Computed values

| crystal | symmetry | method | result |
|---|---|---|---|
| LaY2Se3 | Immm | r2SCAN+rVV10 | electron occupation of the 5d subshell per lanthanum atom 2.3; electron occupation of the 4f subshell per lanthanum atom 0.2; occupied La 4f band center relative to the Fermi level -2.36 eV; electron occupation of the 4d subshell per yttrium atom 2.1; electron occupation of the 4p subshell per selenium atom 4.5; occupied Se 4p band center relative to the Fermi level -4.98 eV |
| Ba3ZrTi2O9 | P-3m1 | r2SCAN | electron occupation of the 5p subshell per barium atom 5.9; occupied Ba 5p band center relative to the valence band maximum -10.24 eV; electron occupation of the 4d subshell per zirconium atom 1.9; occupied Zr 4d band center relative to the valence band maximum -2.96 eV; electron occupation of the 3d subshell per titanium atom 2.0; occupied Ti 3d band center relative to the valence band maximum -2.88 eV |
| laitakarite (Bi4Se3) | - | r2SCAN+rVV10 | electron occupation of the 6s subshell per bismuth atom 1.9; occupied Bi 6s band center relative to the Fermi level -10.83 eV; electron occupation of the 6p subshell per bismuth atom 2.7; electron occupation of the 4p subshell per selenium atom 4.5; occupied Se 4p band center relative to the Fermi level -3.34 eV |
| SrAgVTe3 | P21/m | r2SCAN+rVV10 | electron occupation of the 4d subshell per silver atom 9.9; occupied Ag 4d band center relative to the Fermi level -4.69 eV; electron occupation of the 3d subshell per vanadium atom 3.8; occupied V 3d band center relative to the Fermi level -1.23 eV; electron occupation of the 5s subshell per tellurium atom 1.8; occupied Te 5s band center relative to the Fermi level -11.09 eV |
| Pd2Sn8Sb | P1 | r2SCAN | electron occupation of the 4d subshell per palladium atom 9.3; occupied Pd 4d band center relative to the Fermi level -3.63 eV; electron occupation of the 5s subshell per tin atom 1.5; occupied Sn 5s band center relative to the Fermi level -7.05 eV; electron occupation of the 5p subshell per tin atom 2.4; occupied Sn 5p band center relative to the Fermi level -3.25 eV |
| NdMn6Sn6 | Immm | r2SCAN | electron occupation of the 5d subshell per neodymium atom 2.6; occupied Nd 5d band center relative to the Fermi level -2.47 eV; electron occupation of the 3d subshell per manganese atom 5.7; occupied Mn 3d band center relative to the Fermi level -2.98 eV; electron occupation of the 5s subshell per tin atom 1.5; occupied Sn 5s band center relative to the Fermi level -7.69 eV |
| La4IrTe3 | P2/c | r2SCAN+rVV10 | electron occupation of the 5d subshell per lanthanum atom 2.1; occupied La 5d band center relative to the Fermi level -2.72 eV; electron occupation of the 4f subshell per lanthanum atom 0.2; occupied La 4f band center relative to the Fermi level -2.39 eV; electron occupation of the 5d subshell per iridium atom 7.9; occupied Ir 5d band center relative to the Fermi level -2.66 eV |
| CuAu3ZnGa | P21/m | r2SCAN | electron occupation of the 3d subshell per copper atom 9.8; occupied Cu 3d band center relative to the Fermi level -2.91 eV; electron occupation of the 5d subshell per gold atom 9.7; occupied Au 5d band center relative to the Fermi level -4.96 eV; electron occupation of the 3d subshell per zinc atom 10; occupied Zn 3d band center relative to the Fermi level -7.71 eV |
| Ba2PtSn3 | Fmmm | r2SCAN | electron occupation of the 5p subshell per tin atom 3.2; occupied Sn 5p band center relative to the Fermi level -2.23 eV |
| YbRuIrSi2 | I-4m2 | r2SCAN | electron occupation of the 5d subshell per ytterbium atom 1.9; occupied Yb 5d band center relative to the Fermi level -4.03 eV; electron occupation of the 4f subshell per ytterbium atom 13.6; occupied Yb 4f band center relative to the Fermi level -0.67 eV; electron occupation of the 4d subshell per ruthenium atom 7.5; occupied Ru 4d band center relative to the Fermi level -2.58 eV |
| ZrIr2Si2 | P4/nmm | r2SCAN | electron occupation of the 4d subshell per zirconium atom 3.0; occupied Zr 4d band center relative to the Fermi level -2.45 eV; electron occupation of the 5d subshell per iridium atom 8.1; occupied Ir 5d band center relative to the Fermi level -3.78 eV; electron occupation of the 3p subshell per silicon atom 2.8; occupied Si 3p band center relative to the Fermi level -4.63 eV |
| Cr4GeSiC2 | P-6m2 | r2SCAN | electron occupation of the 3d subshell per chromium atom 5.1; occupied Cr 3d band center relative to the Fermi level -2.71 eV; electron occupation of the 4s subshell per germanium atom 1.4; occupied Ge 4s band center relative to the Fermi level -9.10 eV; electron occupation of the 4p subshell per germanium atom 2.8; occupied Ge 4p band center relative to the Fermi level -4.03 eV |
| NaOsO3 | R3 | r2SCAN | electron occupation of the 5d subshell per osmium atom 5.4; occupied Os 5d band center relative to the valence band maximum -5.35 eV; electron occupation of the 2p subshell per oxygen atom 4.8; occupied O 2p band center relative to the valence band maximum -3.68 eV |
| CsHgHF6 | Cm | r2SCAN | electron occupation of the 5p subshell per cesium atom 6.0; occupied Cs 5p band center relative to the valence band maximum -4.62 eV; electron occupation of the 5d subshell per mercury atom 9.1; occupied Hg 5d band center relative to the valence band maximum -6.56 eV; electron occupation of the 1s subshell per hydrogen atom 0.3; occupied H 1s band center relative to the valence band maximum -5.23 eV |
| C10H4O4Pb | P-1 | r2SCAN+rVV10 | electron occupation of the 2p subshell per carbon atom 2.6; occupied C 2p band center relative to the valence band maximum -4.66 eV; electron occupation of the 2p subshell per oxygen atom 4.7; occupied O 2p band center relative to the valence band maximum -3.21 eV |
| TlInGeF6 | P3m1 | r2SCAN | electron occupation of the 5p subshell per indium atom 0.4; occupied In 5p band center relative to the valence band maximum -4.14 eV; electron occupation of the 4s subshell per germanium atom 0.5; occupied Ge 4s band center relative to the valence band maximum -8.65 eV; electron occupation of the 4p subshell per germanium atom 0.7; occupied Ge 4p band center relative to the valence band maximum -5.95 eV |